Relaxed structures from a DFT study of interstitial O at the Si core of the basal 90° Shockley partial in SiC (P63mc)

They can include metastable forms and reference structures, such as a clean host or a free molecule. Learned potentials proposed many of the starting structures, and made any amorphous part.

The defect in the dipole's cell (C448OSi448, charge -2), relaxed in r2SCAN:
897
Lattice="19.5527 -20.1928 -1.5565 17.7566 20.1928 1.5522 0 0 12.3107" pbc="T T T"
Si 8.972 -2.385 -0.185
C 8.889 -5.508 -0.063
C 17.593 -17.964 -0.015
Si 19.382 -17.339 -0.007
C 19.465 -15.446 -0.011
Si 15.954 -14.794 -0.011
Si 21.252 -14.823 -0.012
C 15.979 -12.903 -0.011
C 21.295 -12.917 -0.012
Si 14.213 -12.281 -0.012
Si 19.522 -12.287 -0.011
Si 24.86 -12.306 -0.019
C 14.207 -10.406 -0.013
C 19.524 -10.393 -0.011
C 24.868 -10.392 -0.014
Si 12.431 -9.797 -0.014
Si 17.746 -9.766 -0.011
Si 23.086 -9.75 -0.012
Si 28.432 -9.755 -0.016
C 12.41 -7.922 -0.019
C 17.719 -7.872 -0.01
C 23.076 -7.838 -0.009
C 28.443 -7.827 -0.01
Si 8.883 -7.357 -0.036
Si 14.17 -7.286 -0.012
Si 19.489 -7.239 -0.008
Si 24.858 -7.19 -0.009
Si 30.236 -7.204 -0.019
C 14.128 -5.408 -0.008
C 19.433 -5.349 -0.006
C 24.831 -5.277 -0.003
C 30.269 -5.292 -0.025
Si 10.643 -4.889 -0.019
Si 5.41 -4.813 -0.022
Si 15.872 -4.748 -0.005
Si 21.199 -4.702 -0.008
Si 32.09 -4.69 -0.014
Si 26.626 -4.608 0.027
C 10.651 -3.058 -0.009
C 5.492 -2.928 -0.019
C 15.769 -2.858 0.002
C 21.077 -2.807 -0.01
C 32.183 -2.788 -0.019
Si 13.984 -2.253 0.004
Si 3.792 -2.235 0.01
Si 19.255 -2.195 -0.004
Si 24.638 -2.099 0.018
Si 30.399 -2.108 -0.029
C 13.773 -0.366 0.028
C 19.027 -0.31 -0.005
C 36.026 -0.306 -0.009
C 26.574 -2.683 0.083
C 4.056 -0.345 0.071
Si 5.932 0.248 0.124
Si 11.98 0.231 0.071
Si 27.405 0.48 0.304
Si 9.398 0.208 1.201
O 26.212 0.013 1.327
C 8.072 -3.03 1.363
C 8.96 2.098 1.414
C 20.241 -17.979 1.533
C 22.127 -15.463 1.529
C 16.818 -15.429 1.527
Si 18.596 -14.811 1.527
Si 23.926 -14.846 1.522
C 13.329 -12.887 1.527
C 18.634 -12.911 1.527
C 23.963 -12.933 1.522
Si 16.866 -12.283 1.527
Si 22.188 -12.292 1.526
C 11.549 -10.419 1.524
C 16.863 -10.398 1.527
C 22.194 -10.388 1.527
C 27.541 -10.403 1.522
Si 9.774 -9.815 1.522
Si 15.087 -9.78 1.527
Si 20.412 -9.759 1.528
Si 25.761 -9.748 1.525
C 9.764 -7.949 1.51
C 15.062 -7.896 1.525
C 20.391 -7.858 1.53
C 25.762 -7.824 1.529
Si 11.529 -7.329 1.525
Si 16.823 -7.257 1.529
Si 22.167 -7.22 1.53
Si 27.55 -7.18 1.533
C 6.258 -5.46 1.515
C 11.508 -5.468 1.529
C 16.769 -5.372 1.532
C 22.118 -5.323 1.532
C 27.562 -5.261 1.543
Si 8.03 -4.878 1.457
Si 13.241 -4.788 1.53
Si 18.524 -4.725 1.533
Si 23.893 -4.666 1.533
Si 29.397 -4.66 1.53
C 2.893 -2.873 1.541
C 13.165 -2.898 1.542
C 18.406 -2.831 1.537
C 23.766 -2.77 1.536
C 29.484 -2.776 1.531
Si 6.372 -2.356 1.526
Si 11.394 -2.31 1.526
Si 16.604 -2.215 1.543
Si 21.923 -2.166 1.535
Si 33.134 -2.173 1.527
C 1.351 -0.317 1.55
C 21.643 -0.283 1.533
C 33.389 -0.283 1.5
Si 19.853 0.331 1.541
Si 35.182 0.338 1.521
Si 30.073 0.398 1.53
Si 24.734 0.533 1.504
C 19.697 2.225 1.543
Si 5.18 2.8 1.541
Si 10.741 2.76 1.517
Si 16.136 2.824 1.546
Si 21.439 2.869 1.543
Si 31.887 2.899 1.54
C 5.253 4.702 1.536
C 10.684 4.664 1.53
C 16.058 4.715 1.543
C 21.383 4.753 1.545
C 31.936 4.783 1.542
Si 7.057 5.312 1.51
Si 12.463 5.319 1.539
Si 17.828 5.357 1.543
Si 23.136 5.403 1.55
Si 28.421 5.436 1.546
C 7.085 7.235 1.526
C 12.444 7.23 1.541
C 17.795 7.252 1.543
C 23.114 7.281 1.546
C 28.423 7.306 1.542
Si 10.655 7.858 1.537
Si 16.009 7.871 1.543
Si 21.338 7.886 1.544
Si 26.651 7.905 1.546
C 10.658 9.776 1.541
C 16.006 9.765 1.543
C 21.328 9.764 1.542
C 26.644 9.767 1.537
Si 14.228 10.404 1.543
Si 19.557 10.396 1.543
Si 24.868 10.377 1.539
C 24.866 12.245 1.534
C 14.253 12.308 1.545
C 19.573 12.285 1.544
Si 16.041 12.93 1.545
Si 21.348 12.898 1.541
C 16.101 14.821 1.548
C 21.391 14.778 1.542
Si 17.895 15.449 1.548
Si 27.7 -2.068 1.594
C 11.148 -0.422 1.592
C 16.375 -0.33 1.56
Si 3.155 0.307 1.569
Si 14.556 0.286 1.584
C 3.358 2.196 1.551
C 14.366 2.18 1.551
C 30.122 2.292 1.555
C 24.868 2.368 1.555
Si 26.652 2.937 1.603
C 26.654 4.807 1.567
C 18.012 17.343 1.554
Si 16.266 17.995 1.551
C 28.397 -0.257 1.701
C 6.744 -0.522 1.759
C 8.275 -0.527 2.473
Si 8.808 -2.356 2.906
Si 8.883 -7.344 3.045
C 8.878 -5.484 3.019
Si 10.617 -4.833 3.049
C 30.893 -0.25 3.043
Si 7.937 2.725 2.972
C 7.955 4.647 3.027
C 17.589 -17.964 3.068
Si 19.377 -17.34 3.067
C 19.463 -15.445 3.068
Si 15.959 -14.786 3.065
Si 21.25 -14.821 3.068
C 15.984 -12.898 3.067
C 21.293 -12.916 3.064
Si 14.214 -12.283 3.067
Si 19.521 -12.287 3.067
Si 24.861 -12.307 3.058
C 14.208 -10.408 3.066
C 19.524 -10.393 3.067
C 24.869 -10.392 3.064
Si 12.434 -9.802 3.063
Si 17.745 -9.767 3.067
Si 23.087 -9.751 3.066
Si 28.432 -9.754 3.063
C 12.417 -7.932 3.058
C 17.718 -7.873 3.068
C 23.076 -7.838 3.068
C 28.443 -7.826 3.072
Si 14.172 -7.287 3.063
Si 19.488 -7.24 3.069
Si 24.859 -7.19 3.068
Si 30.236 -7.204 3.075
C 14.131 -5.409 3.065
C 19.432 -5.35 3.072
C 24.832 -5.277 3.069
C 30.27 -5.291 3.085
Si 5.41 -4.819 3.064
Si 15.872 -4.747 3.071
Si 21.197 -4.704 3.072
Si 32.095 -4.698 3.074
Si 26.624 -4.602 3.066
C 5.498 -2.943 3.072
C 10.574 -2.939 3.056
C 15.767 -2.854 3.079
C 21.072 -2.811 3.075
C 32.201 -2.806 3.079
C 26.571 -2.664 3.062
Si 3.788 -2.246 3.08
Si 13.976 -2.247 3.086
Si 19.253 -2.195 3.078
Si 24.65 -2.108 3.053
Si 30.435 -2.108 3.066
C 3.975 -0.351 3.11
C 13.688 -0.366 3.141
C 19.018 -0.311 3.079
C 36.015 -0.302 3.076
C 24.224 -0.243 3.078
Si 5.763 0.245 3.145
Si 0.515 0.326 3.094
Si 17.223 0.313 3.089
Si 22.439 0.357 3.1
Si 32.615 0.364 3.065
C 6.067 2.135 3.067
C 11.651 2.121 3.086
C 17.049 2.208 3.084
C 22.317 2.252 3.091
C 32.733 2.258 3.078
C 27.538 2.351 3.136
Si 2.49 2.83 3.092
Si 13.438 2.784 3.09
Si 18.803 2.846 3.082
Si 24.042 2.934 3.11
Si 34.507 2.875 3.078
Si 29.29 2.984 3.086
C 13.37 4.684 3.081
C 18.73 4.733 3.082
C 24.016 4.8 3.101
C 29.304 4.84 3.079
Si 9.755 5.281 3.065
Si 15.149 5.337 3.083
Si 20.489 5.375 3.084
Si 25.779 5.426 3.101
Si 31.079 5.43 3.08
C 9.762 7.212 3.075
C 15.12 7.241 3.082
C 20.459 7.263 3.083
C 25.768 7.297 3.087
Si 7.981 7.868 3.069
Si 13.331 7.863 3.082
Si 18.679 7.879 3.082
Si 23.993 7.896 3.085
Si 29.312 7.908 3.08
C 13.331 9.769 3.083
C 18.671 9.765 3.082
C 23.984 9.764 3.079
Si 11.552 10.422 3.081
Si 16.897 10.4 3.082
Si 22.211 10.387 3.081
C 11.57 12.344 3.084
C 16.92 12.297 3.084
C 22.218 12.267 3.079
Si 18.7 12.918 3.083
Si 23.991 12.865 3.073
Si 13.368 12.952 3.083
C 13.418 14.849 3.084
C 18.757 14.806 3.086
Si 20.541 15.428 3.084
Si 15.228 15.466 3.086
C 15.341 17.362 3.088
Si 18.917 17.982 3.094
Si 11.811 0.221 3.187
Si 27.922 0.538 3.395
Si 8.334 0.217 4.295
C 8.057 -3.009 4.496
Si 29.992 0.533 4.471
C 8.79 2.084 4.503
C 20.238 -17.976 4.608
Si 22.045 -17.354 4.612
C 22.127 -15.46 4.604
C 16.813 -15.435 4.606
Si 18.595 -14.809 4.607
Si 23.923 -14.849 4.597
C 13.327 -12.895 4.606
C 18.632 -12.911 4.606
C 23.963 -12.934 4.597
Si 16.865 -12.283 4.607
Si 22.187 -12.293 4.603
C 11.55 -10.417 4.602
C 16.862 -10.398 4.606
C 22.194 -10.39 4.605
C 27.54 -10.403 4.599
Si 9.774 -9.816 4.597
Si 15.087 -9.778 4.604
Si 20.412 -9.76 4.606
Si 25.762 -9.747 4.602
C 9.765 -7.951 4.583
C 15.06 -7.893 4.604
C 20.391 -7.858 4.607
C 25.761 -7.822 4.607
Si 11.528 -7.327 4.589
Si 16.822 -7.257 4.607
Si 22.168 -7.219 4.608
Si 27.544 -7.17 4.609
C 6.258 -5.466 4.596
C 11.506 -5.462 4.582
C 16.769 -5.372 4.61
C 22.121 -5.322 4.61
C 27.536 -5.233 4.619
Si 8.021 -4.869 4.556
Si 13.246 -4.8 4.604
Si 18.523 -4.725 4.612
Si 23.9 -4.667 4.61
Si 29.343 -4.598 4.605
C 2.896 -2.868 4.621
C 13.179 -2.92 4.614
C 18.405 -2.833 4.616
C 23.797 -2.768 4.609
C 29.345 -2.624 4.599
Si 11.413 -2.364 4.626
Si 6.376 -2.296 4.608
Si 16.604 -2.215 4.62
Si 21.931 -2.172 4.614
Si 33.143 -2.173 4.609
C 1.367 -0.318 4.642
C 16.387 -0.33 4.628
C 21.621 -0.296 4.62
C 33.396 -0.285 4.618
Si 14.581 0.288 4.642
Si 19.843 0.329 4.622
Si 35.183 0.34 4.624
Si 25.076 0.39 4.598
C 3.371 2.191 4.635
C 14.381 2.182 4.624
C 19.693 2.224 4.624
C 24.946 2.288 4.628
C 30.152 2.387 4.618
Si 10.671 2.688 4.597
Si 5.201 2.787 4.631
Si 16.143 2.827 4.624
Si 21.436 2.871 4.626
Si 31.905 2.934 4.618
C 10.652 4.623 4.611
C 5.26 4.692 4.615
C 16.063 4.717 4.621
C 21.38 4.755 4.625
C 26.662 4.819 4.642
C 31.948 4.807 4.617
Si 7.064 5.298 4.587
Si 12.445 5.299 4.617
Si 17.83 5.359 4.621
Si 23.131 5.415 4.63
Si 28.428 5.436 4.627
C 7.087 7.228 4.605
C 12.436 7.219 4.618
C 17.796 7.253 4.621
C 23.111 7.288 4.624
C 28.427 7.306 4.622
Si 10.653 7.858 4.614
Si 16.01 7.872 4.62
Si 21.336 7.889 4.622
Si 26.653 7.903 4.623
C 10.658 9.777 4.618
C 16.006 9.766 4.621
C 21.326 9.766 4.62
C 26.643 9.766 4.614
Si 14.228 10.406 4.62
Si 19.556 10.396 4.621
Si 24.869 10.379 4.616
C 24.867 12.25 4.611
C 14.253 12.311 4.622
C 19.572 12.285 4.622
Si 16.041 12.931 4.623
Si 21.347 12.897 4.619
C 16.1 14.823 4.625
C 21.391 14.776 4.621
Si 17.896 15.452 4.626
C 18.012 17.347 4.632
Si 16.263 17.997 4.63
Si 27.374 -2.055 4.66
C 6.591 -0.402 4.687
C 26.874 -0.226 4.747
Si 3.182 0.302 4.665
Si 26.671 2.954 4.662
C 11.018 -0.535 4.836
C 9.478 -0.555 5.513
Si 8.973 -2.386 5.97
C 17.588 -17.966 6.141
Si 19.379 -17.34 6.149
C 19.463 -15.447 6.145
Si 15.948 -14.798 6.145
Si 21.251 -14.824 6.143
C 15.978 -12.906 6.144
C 21.294 -12.918 6.143
Si 14.212 -12.281 6.143
Si 19.521 -12.288 6.144
Si 24.86 -12.306 6.136
C 14.206 -10.405 6.142
C 19.524 -10.394 6.144
C 24.868 -10.392 6.141
Si 12.431 -9.796 6.141
Si 17.745 -9.767 6.145
Si 23.086 -9.751 6.143
Si 28.432 -9.755 6.138
C 12.41 -7.922 6.136
C 17.718 -7.874 6.145
C 23.075 -7.84 6.146
C 28.442 -7.825 6.144
Si 8.883 -7.357 6.12
Si 14.17 -7.286 6.143
Si 19.488 -7.241 6.147
Si 24.857 -7.193 6.147
Si 30.235 -7.201 6.137
C 8.889 -5.508 6.092
C 14.127 -5.409 6.147
C 19.432 -5.351 6.149
C 30.264 -5.285 6.132
Si 10.644 -4.889 6.136
Si 5.41 -4.813 6.133
Si 15.871 -4.749 6.15
Si 32.086 -4.688 6.142
C 10.651 -3.058 6.146
C 5.493 -2.928 6.136
C 32.173 -2.784 6.137
Si 30.384 -2.105 6.123
C 24.214 -0.257 6.115
C 30.662 -0.218 6.08
Si 22.464 0.352 6.141
Si 32.517 0.371 6.126
C 11.675 2.124 6.142
Si 7.945 2.724 6.091
C 7.958 4.649 6.126
Si 9.757 5.287 6.144
Si 7.981 7.868 6.146
C 24.829 -5.281 6.153
Si 21.197 -4.706 6.15
Si 26.619 -4.611 6.182
C 15.768 -2.858 6.158
C 21.075 -2.813 6.153
C 26.563 -2.677 6.238
Si 13.984 -2.253 6.159
Si 3.793 -2.235 6.165
Si 19.254 -2.197 6.156
Si 24.636 -2.112 6.171
C 13.772 -0.366 6.183
C 4.057 -0.345 6.226
C 19.021 -0.313 6.168
C 36.029 -0.307 6.154
Si 11.98 0.231 6.226
Si 0.509 0.326 6.168
Si 17.215 0.311 6.174
C 6.099 2.142 6.183
C 17.047 2.206 6.166
C 22.331 2.249 6.154
C 27.515 2.348 6.218
C 32.709 2.254 6.154
Si 13.45 2.797 6.154
Si 18.804 2.843 6.164
Si 24.057 2.931 6.155
Si 29.276 2.941 6.17
Si 34.491 2.864 6.157
C 13.375 4.691 6.156
C 18.729 4.732 6.162
C 24.023 4.8 6.158
C 29.295 4.814 6.166
Si 15.151 5.34 6.157
Si 20.49 5.375 6.163
Si 25.783 5.432 6.176
Si 31.069 5.416 6.158
C 9.762 7.215 6.152
C 15.122 7.242 6.158
C 20.459 7.263 6.162
C 25.769 7.301 6.165
Si 13.332 7.862 6.156
Si 18.679 7.879 6.161
Si 23.994 7.898 6.162
Si 29.314 7.911 6.158
C 13.333 9.767 6.158
C 18.671 9.765 6.16
C 23.984 9.765 6.156
Si 11.554 10.417 6.158
Si 16.897 10.4 6.16
Si 22.211 10.388 6.158
C 11.576 12.333 6.162
C 16.92 12.297 6.161
C 22.218 12.267 6.157
Si 13.37 12.95 6.163
Si 18.7 12.919 6.161
Si 23.992 12.863 6.152
C 13.424 14.846 6.167
C 18.757 14.807 6.163
Si 20.542 15.43 6.163
Si 15.231 15.465 6.166
C 15.347 17.361 6.17
Si 18.919 17.982 6.175
Si 5.932 0.248 6.279
Si 27.164 0.532 6.498
Si 9.398 0.208 7.356
C 8.072 -3.03 7.518
Si 8.03 -4.878 7.612
Si 25.073 0.531 7.563
C 8.96 2.098 7.569
C 20.24 -17.98 7.687
C 22.127 -15.463 7.684
C 16.814 -15.432 7.682
Si 18.593 -14.812 7.682
Si 23.926 -14.847 7.677
C 13.33 -12.887 7.683
C 18.633 -12.912 7.683
C 23.963 -12.933 7.677
Si 16.865 -12.284 7.682
Si 22.187 -12.293 7.681
C 11.55 -10.417 7.681
C 16.862 -10.399 7.682
C 22.194 -10.389 7.682
C 27.541 -10.403 7.677
Si 9.774 -9.814 7.678
Si 15.087 -9.781 7.682
Si 20.412 -9.76 7.683
Si 25.761 -9.749 7.68
C 9.764 -7.949 7.666
C 15.061 -7.897 7.681
C 20.39 -7.86 7.685
C 25.761 -7.826 7.685
Si 11.529 -7.329 7.681
Si 16.823 -7.258 7.684
Si 22.167 -7.223 7.685
Si 27.549 -7.182 7.688
C 6.258 -5.46 7.67
C 11.508 -5.468 7.684
C 16.768 -5.373 7.688
C 22.117 -5.328 7.688
C 27.557 -5.263 7.698
Si 13.24 -4.788 7.685
Si 18.522 -4.728 7.689
Si 23.892 -4.671 7.691
Si 29.387 -4.654 7.685
C 2.894 -2.873 7.696
C 13.165 -2.898 7.698
C 18.403 -2.836 7.693
C 23.772 -2.777 7.696
C 29.459 -2.758 7.685
Si 6.373 -2.356 7.681
Si 11.393 -2.31 7.682
Si 16.601 -2.216 7.699
Si 21.931 -2.174 7.693
Si 33.127 -2.173 7.681
C 11.147 -0.422 7.747
C 1.354 -0.318 7.706
C 16.368 -0.331 7.718
C 21.674 -0.291 7.694
C 33.376 -0.284 7.656
Si 3.157 0.307 7.725
Si 14.552 0.285 7.741
Si 19.872 0.329 7.701
Si 35.175 0.338 7.678
Si 29.938 0.395 7.672
C 3.358 2.195 7.706
C 14.365 2.18 7.706
C 19.709 2.223 7.7
C 30.088 2.287 7.709
C 24.907 2.384 7.706
Si 5.181 2.8 7.697
Si 10.741 2.76 7.672
Si 16.135 2.824 7.702
Si 21.455 2.866 7.698
Si 31.866 2.89 7.694
C 5.253 4.702 7.692
C 10.684 4.664 7.686
C 16.057 4.715 7.699
C 21.388 4.751 7.701
C 26.665 4.84 7.725
C 31.928 4.778 7.697
Si 7.057 5.312 7.665
Si 12.462 5.319 7.694
Si 17.827 5.358 7.699
Si 23.142 5.401 7.706
Si 28.429 5.449 7.7
C 7.085 7.235 7.682
C 12.444 7.23 7.696
C 17.794 7.253 7.699
C 23.116 7.28 7.702
C 28.428 7.315 7.697
Si 10.654 7.858 7.693
Si 16.009 7.872 7.698
Si 21.339 7.887 7.7
Si 26.653 7.907 7.702
C 10.657 9.777 7.696
C 16.006 9.766 7.699
C 21.328 9.764 7.697
C 26.644 9.769 7.693
Si 14.227 10.404 7.699
Si 19.557 10.396 7.698
Si 24.868 10.378 7.695
C 24.866 12.246 7.69
C 14.253 12.309 7.701
C 19.573 12.286 7.699
Si 16.041 12.93 7.701
Si 21.348 12.898 7.697
C 16.101 14.822 7.704
C 21.392 14.778 7.698
Si 17.896 15.449 7.704
C 18.013 17.343 7.711
Si 16.266 17.995 7.708
Si 27.664 -2.092 7.753
Si 26.663 2.984 7.751
C 6.744 -0.522 7.915
C 28.161 -0.239 7.87
C 8.275 -0.527 8.629
Si 8.808 -2.356 9.061
Si 7.937 2.725 9.127
C 17.587 -17.965 9.218
Si 19.376 -17.341 9.22
C 19.462 -15.446 9.222
Si 15.959 -14.786 9.221
Si 21.25 -14.821 9.222
C 15.984 -12.899 9.223
C 21.293 -12.916 9.22
Si 14.214 -12.283 9.223
Si 19.521 -12.288 9.222
Si 24.861 -12.308 9.214
C 14.208 -10.408 9.222
C 19.524 -10.393 9.222
C 24.869 -10.393 9.219
Si 12.433 -9.802 9.22
Si 17.745 -9.767 9.222
Si 23.087 -9.753 9.222
Si 28.432 -9.755 9.218
C 12.416 -7.932 9.215
C 17.718 -7.874 9.223
C 23.075 -7.841 9.224
C 28.442 -7.827 9.227
Si 8.883 -7.344 9.2
Si 14.172 -7.287 9.219
Si 19.488 -7.241 9.224
Si 24.858 -7.194 9.225
Si 30.235 -7.202 9.229
C 8.878 -5.484 9.175
C 14.13 -5.41 9.22
C 19.431 -5.352 9.227
C 24.831 -5.284 9.226
C 30.266 -5.287 9.237
Si 5.41 -4.819 9.22
Si 10.617 -4.833 9.205
Si 15.871 -4.748 9.227
Si 21.196 -4.707 9.227
Si 32.092 -4.697 9.228
Si 26.623 -4.618 9.227
C 5.498 -2.943 9.228
C 10.574 -2.939 9.212
C 15.765 -2.856 9.235
C 21.072 -2.816 9.228
C 32.19 -2.803 9.232
C 26.572 -2.687 9.225
Si 3.788 -2.246 9.236
Si 13.975 -2.248 9.242
Si 19.253 -2.198 9.231
Si 24.68 -2.115 9.205
Si 30.42 -2.112 9.223
C 19.018 -0.315 9.226
C 36.016 -0.303 9.227
C 24.403 -0.231 9.171
C 30.83 -0.25 9.164
Si 0.515 0.325 9.247
Si 17.223 0.312 9.241
Si 22.537 0.361 9.209
Si 32.577 0.361 9.203
C 6.067 2.135 9.223
C 11.65 2.121 9.242
C 17.051 2.207 9.237
C 22.342 2.249 9.239
C 32.719 2.254 9.229
Si 2.49 2.83 9.247
Si 13.437 2.784 9.245
Si 18.806 2.846 9.234
Si 34.498 2.872 9.231
Si 29.283 2.991 9.243
C 7.955 4.647 9.182
C 13.369 4.684 9.236
C 18.731 4.734 9.236
C 29.304 4.845 9.236
Si 9.755 5.281 9.22
Si 15.148 5.338 9.238
Si 20.491 5.375 9.237
Si 31.078 5.431 9.236
C 9.762 7.212 9.23
C 15.12 7.241 9.237
C 20.459 7.264 9.237
C 25.769 7.303 9.245
Si 7.981 7.867 9.224
Si 13.331 7.863 9.237
Si 18.679 7.879 9.237
Si 23.994 7.899 9.24
Si 29.314 7.911 9.237
C 13.331 9.769 9.238
C 18.671 9.765 9.237
C 23.984 9.765 9.234
Si 11.552 10.423 9.236
Si 16.897 10.4 9.237
Si 22.211 10.388 9.236
C 11.569 12.346 9.238
C 16.92 12.297 9.239
C 22.218 12.267 9.235
Si 18.701 12.918 9.239
Si 23.991 12.866 9.228
Si 13.367 12.953 9.238
C 18.757 14.805 9.241
C 13.416 14.851 9.239
Si 20.542 15.427 9.239
Si 15.227 15.467 9.241
C 15.337 17.363 9.243
Si 18.918 17.982 9.249
C 3.976 -0.351 9.266
C 13.686 -0.366 9.297
Si 5.763 0.245 9.3
Si 11.81 0.221 9.343
C 27.528 2.37 9.297
Si 24.064 2.927 9.256
C 24.025 4.799 9.255
Si 25.783 5.434 9.261
Si 27.882 0.558 9.576
Si 8.334 0.217 10.451
Si 29.993 0.536 10.626
C 9.765 -7.952 10.739
Si 11.528 -7.327 10.745
C 11.506 -5.462 10.738
Si 8.021 -4.869 10.711
C 8.057 -3.009 10.651
C 21.645 -0.293 10.721
C 33.389 -0.285 10.75
C 8.79 2.084 10.658
Si 7.064 5.298 10.742
C 20.238 -17.976 10.761
Si 22.044 -17.354 10.766
C 22.127 -15.46 10.759
C 16.816 -15.433 10.761
Si 18.597 -14.808 10.762
Si 23.923 -14.849 10.752
C 13.326 -12.896 10.763
C 18.633 -12.91 10.761
C 23.963 -12.934 10.753
Si 16.866 -12.282 10.762
Si 22.187 -12.293 10.758
C 11.55 -10.419 10.759
C 16.863 -10.397 10.762
C 22.194 -10.39 10.76
C 27.54 -10.403 10.754
Si 9.774 -9.816 10.753
Si 15.087 -9.778 10.76
Si 20.412 -9.759 10.761
Si 25.762 -9.747 10.758
C 15.061 -7.893 10.759
C 20.392 -7.857 10.763
C 25.761 -7.824 10.763
Si 16.823 -7.258 10.762
Si 22.17 -7.218 10.763
Si 27.545 -7.174 10.766
C 6.258 -5.466 10.752
C 16.769 -5.372 10.765
C 22.123 -5.32 10.765
C 27.539 -5.241 10.776
Si 13.246 -4.8 10.759
Si 18.523 -4.725 10.766
Si 23.903 -4.663 10.764
Si 29.345 -4.603 10.763
C 2.896 -2.868 10.776
C 13.179 -2.92 10.77
C 18.404 -2.833 10.77
C 23.805 -2.759 10.759
C 29.348 -2.627 10.76
Si 11.413 -2.364 10.781
Si 6.376 -2.296 10.763
Si 16.604 -2.216 10.773
Si 21.939 -2.171 10.758
Si 33.142 -2.174 10.76
Si 27.383 -2.071 10.82
C 6.591 -0.402 10.843
C 1.367 -0.318 10.796
C 16.387 -0.331 10.779
Si 3.182 0.302 10.82
Si 14.58 0.288 10.796
Si 19.855 0.329 10.751
Si 35.18 0.339 10.768
Si 25.104 0.397 10.779
C 3.371 2.191 10.789
C 14.381 2.182 10.778
C 19.697 2.223 10.77
C 24.95 2.291 10.793
C 30.15 2.387 10.772
Si 10.671 2.688 10.753
Si 5.201 2.786 10.786
Si 16.143 2.827 10.777
Si 21.44 2.87 10.769
Si 31.904 2.934 10.772
Si 26.671 2.958 10.827
C 10.651 4.623 10.766
C 5.26 4.692 10.771
C 16.063 4.717 10.775
C 21.382 4.755 10.775
C 26.664 4.821 10.804
C 31.947 4.806 10.774
Si 12.445 5.299 10.773
Si 17.83 5.359 10.775
Si 23.132 5.414 10.78
Si 28.429 5.437 10.786
C 7.087 7.227 10.76
C 12.436 7.219 10.773
C 17.796 7.254 10.776
C 23.111 7.288 10.778
C 28.427 7.307 10.778
Si 10.653 7.858 10.77
Si 16.01 7.872 10.775
Si 21.336 7.889 10.777
Si 26.653 7.904 10.781
C 10.658 9.776 10.773
C 16.006 9.766 10.776
C 21.327 9.765 10.775
C 26.644 9.766 10.771
Si 14.228 10.406 10.775
Si 19.556 10.396 10.776
Si 24.869 10.379 10.772
C 24.867 12.25 10.767
C 14.253 12.312 10.776
C 19.572 12.285 10.777
Si 16.041 12.931 10.778
Si 21.347 12.897 10.775
C 16.1 14.823 10.779
C 21.391 14.776 10.776
Si 17.896 15.452 10.78
C 18.011 17.347 10.786
Si 16.262 17.997 10.783
C 26.899 -0.232 10.934
C 11.018 -0.535 10.991
C 9.478 -0.555 11.668
C 24.146 -0.243 12.247
C 30.712 -0.218 12.217
Si 7.945 2.724 12.247
Si 0.508 0.327 12.32
Si 17.219 0.312 12.321
Si 22.413 0.357 12.263
Si 32.544 0.372 12.268
C 6.099 2.142 12.339
C 11.676 2.124 12.297
C 17.047 2.206 12.318
C 22.314 2.254 12.306
C 32.719 2.257 12.306
Si 13.451 2.797 12.309
Si 18.803 2.843 12.314
Si 24.041 2.936 12.305
Si 29.288 2.939 12.334
Si 34.498 2.866 12.31
C 7.958 4.649 12.281
C 13.376 4.691 12.311
C 18.729 4.732 12.314
C 24.017 4.802 12.313
C 29.296 4.81 12.323
Si 9.757 5.287 12.3
Si 15.152 5.34 12.312
Si 20.49 5.374 12.315
Si 25.779 5.427 12.334
Si 31.071 5.416 12.315
C 9.762 7.215 12.307
C 15.122 7.242 12.313
C 20.459 7.263 12.316
C 25.768 7.297 12.322
Si 7.981 7.868 12.302
Si 13.332 7.862 12.311
Si 18.679 7.879 12.315
Si 23.993 7.897 12.317
Si 29.313 7.909 12.315
C 13.333 9.767 12.313
C 18.671 9.765 12.315
C 23.984 9.764 12.312
Si 11.554 10.417 12.313
Si 16.897 10.4 12.315
Si 22.211 10.387 12.313
C 11.576 12.332 12.315
C 16.92 12.297 12.316
C 22.218 12.266 12.312
Si 13.37 12.949 12.317
Si 18.7 12.919 12.316
Si 23.992 12.863 12.307
C 13.423 14.846 12.32
C 18.757 14.807 12.318
Si 20.542 15.43 12.318
Si 15.23 15.465 12.32
C 15.346 17.361 12.322
Si 18.919 17.982 12.329
C 27.523 2.318 12.378
